Ni7RhPt2 (P-1); DFT-r2SCAN; resistivity–mean free path product along the worst axis: 10.7 ×10⁻¹⁶ Ω m²; spin polarization of the current: 13 %
Ba2Ag2NiO2Se2 (I4/mmm); DFT-r2SCAN; ratio of bulk modulus to shear modulus: 1.91; compressional wave velocity: 4.13 km/s; shear-wave speed c_s: 2.30 km/s; average sound velocity: 2.56 km/s; Debye temperature (Θ_D): 281 K; glass limit of κ_lat: 0.66 W/m-K
TlCuF3 (I4/mcm); DFT-r2SCAN; energy separation to the next valence band of the same spin: 0.00 eV
NiPt4Zn5 (P4/mmm); DFT-r2SCAN; resistivity–mean free path product along the worst axis: 12.2 ×10⁻¹⁶ Ω m²